Calculated properties

Compound & Space group & System & Functional & Remark & E$_{form}$ [eV] \\
\hline
Ti6IrGe2 & P-62m & neutral Ti vacancy (14-fold site), 27-atom cell, from the pure elements & DFT (PBEsol) & - & 2.54 \\
trigonal Ba$_3$RuCu$_2$O$_9$ & P-3m1 & neutral Ru on the Cu site (RuCu), 30-site supercell, all Δμ = 0 relative to the elemental phases & MACE-MPA-0 (machine-learned potential) & - & -2.83 \\
rhombohedral KVS$_2$O$_8$ & R-3 & neutral S monovacancy (v$_{\mathrm{S}}$), 36-site supercell, all Δμ = 0 relative to the elemental phases & SOGGA & doubtful: it includes the strain energy of another functional's geometry & 4.59 \\
orthorhombic Fe$_4$RhNi$_3$ & Pmma & neutral Rh on the Ni site (RhNi) (site 3 of 3), 32-site supercell, all Δμ = 0 relative to the elemental phases & PET-OMat-S (machine-learned potential) & - & 0.19 \\
tetragonal La$_2$AgAl$_7$ & P-4m2 & neutral native La interstitial (La$_{\mathrm{i}}$), 30-site supercell, all Δμ = 0 relative to the elemental phases & r2SCAN+D3(BJ)-ATM+SOC & doubtful: it includes the strain energy of another functional's geometry & 3.66 \\
tetragonal Sr$_2$Zn$_4$InAl$_3$ & P-4m2 & neutral native Sr interstitial (Sr$_{\mathrm{i}}$), 30-site supercell, all Δμ = 0 relative to the elemental phases & rev-vdW-DF2 & doubtful: it includes the strain energy of another functional's geometry & 3.30 \\
MnAsS$_4$ & - & neutral Mn monovacancy (VMn) in a sheet, 36-site supercell, all Δμ = 0 relative to the elemental phases & r2SCAN meta-GGA & - & 5.39 \\
tetragonal MgV$_2$Ga$_4$ & I4/mmm & neutral Mg monovacancy (v$_{\mathrm{Mg}}$), 28-site supercell, all Δμ = 0 relative to the elemental phases & SOGGA11 & doubtful: it includes the strain energy of another functional's geometry & 0.12 \\
monoclinic AgZnGaSe$_3$ & Cm & neutral Se on the Ag site (SeAg), 36-site supercell, all Δμ = 0 relative to the elemental phases & r2SCAN+SOC & doubtful: it includes the strain energy of another functional's geometry & 1.94 \\
tetragonal SrCa$_2$ZnN & P4/mmm & neutral native N interstitial (N$_{\mathrm{i}}$), 30-site supercell, all Δμ = 0 relative to the elemental phases & HSE06 hybrid DFT & doubtful: it includes the strain energy of another functional's geometry & -0.95 \\
monoclinic SrSe$_2$ & C2/c & neutral Sr monovacancy (VSr), Se-rich environment, 24 atoms per supercell & r2SCAN meta-GGA & - & 1.86 \\
Cs4AuBr3 & Cmmm & neutral Au-on-Br antisite (site 2 of 2), 32-atom cell, from the pure elements & r2SCAN+D3(BJ)-ATM & - & 3.81 \\
Nb14WRh & Cmmm & neutral W-on-Nb antisite (site 4 of 6), 32-atom cell, from the pure elements & DFT-LDA & doubtful: it includes the strain energy of another functional's geometry & 0.32 \\
monoclinic In$_4$Ga$_2$AlAs$_7$ & Cm & neutral native Ga interstitial (Ga$_{\mathrm{i}}$), 42-site supercell, all Δμ = 0 relative to the elemental phases & PET-OMat-S+D3(BJ) (machine-learned potential) & - & 1.79 \\
hexagonal CaLaPt$_2$Ni$_6$B$_2$ & P6/mmm & neutral Ni monovacancy (VNi), 36-site supercell, all Δμ = 0 relative to the elemental phases & r2SCAN meta-GGA & - & 1.83 \\
orthorhombic InGaAsSb & Pmm2 & neutral In on the As site (InAs) (site 3 of 3), 24-site supercell, all Δμ = 0 relative to the elemental phases & r2SCAN meta-GGA & doubtful & 1.84 \\
tetragonal Cd$_2$SSe & I-42d & neutral interstitial He (He$_{\mathrm{i}}$), 40-site supercell, all Δμ = 0 relative to the elemental phases & HSE06 hybrid DFT & - & 0.51 \\
ScAl5N6 & P-4m2 & neutral H interstitial, 48-atom cell, from the pure elements & PET-OMat-S+D3(BJ) (machine-learned potential) & - & 0.38 \\
monoclinic As$_2$Te$_5$ & C2/m & neutral As monovacancy (VAs), As-rich environment, 35 atoms per supercell & rVV10 & - & 0.80 \\
Ni3Cu2Al & P-3 & neutral H interstitial, 36-atom cell, from the pure elements & HSE06 hybrid DFT & doubtful: it includes the strain energy of another functional's geometry & -0.75 \\
rhombohedral MgZn$_6$Se$_7$ & R3m & neutral Se monovacancy (VSe) (site 2 of 7), 42-site supercell, all Δμ = 0 relative to the elemental phases & PET-OMat-S+D3(BJ) (machine-learned potential) & - & 3.48 \\
triclinic SnGe$_{11}$Si$_4$ & P1 & neutral Ge monovacancy (VGe) (site 7 of 11), 32-site supercell, all Δμ = 0 relative to the elemental phases & vdW-DF-cx & doubtful: it includes the strain energy of another functional's geometry & 2.29 \\
Sc2Rh4ZnGa & P4/mmm & neutral Rh-on-Sc antisite (site 1 of 2), 32-atom cell, from the pure elements & rev-vdW-DF2 & doubtful: it includes the strain energy of another functional's geometry & 2.81 \\
hexagonal KCuS & P6$_3$/mmc & neutral S on the Cu site (SCu), 24-site supercell, all Δμ = 0 relative to the elemental phases & TM & doubtful: it includes the strain energy of another functional's geometry & 0.58 \\
monoclinic ZrTiSe$_4$ & C2/m & neutral Ti on the Zr site (TiZr), 36-site supercell, all Δμ = 0 relative to the elemental phases & r2SCAN meta-GGA & doubtful: it includes the strain energy of another functional's geometry & 0.73 \\
tetragonal YSc$_2$Zn & P4/mmm & neutral interstitial B (B$_{\mathrm{i}}$), 32-site supercell, all Δμ = 0 relative to the elemental phases & rVV10 & doubtful: it includes the strain energy of another functional's geometry & 0.14 \\
CaMnGe2O7 & C2 & neutral Ar interstitial, 33-atom cell, from the pure elements & r2SCAN meta-GGA & doubtful: the cell, or its vacuum, may be too small for this result & 4.46 \\
CaPd6In6 & C2/m & neutral Pd-on-In antisite (14-fold site), 26-atom cell, from the pure elements & DFT (PBEsol) & - & 0.57 \\
trigonal In$_8$Te$_4$Se$_3$S & P3m1 & neutral Se on the Te site (SeTe) (site 4 of 4), 48-site supercell, all Δμ = 0 relative to the elemental phases & PET-OMAD-S+D3(BJ) (machine-learned potential) & - & -0.51 \\
PtAgCuAl3 & Pmm2 & neutral Al vacancy (site 1 of 3), 24-atom cell, from the pure elements & HSE06 hybrid DFT & doubtful: it includes the strain energy of another functional's geometry & 2.31 \\
Cs2NaMnH6 & P-3m1 & neutral H vacancy, 30-atom cell, from the pure elements & r2SCAN meta-GGA & - & 0.58 \\
cubic V$_3$Ir & Fm-3m & neutral Ir monovacancy (v$_{\mathrm{Ir}}$), V-rich environment, 32 atoms per supercell & DFT (PBEsol) & - & 2.69 \\